Computed values

| formula | space group | method | calculated least direct gap [eV] | calculated band gap with spin-orbit coupling [eV] |
|---|---|---|---|---|
| monoclinic C₉H₁₃NO₄ | No. 9 | hybrid DFT (HSE06) | 4.57 | 4.32 |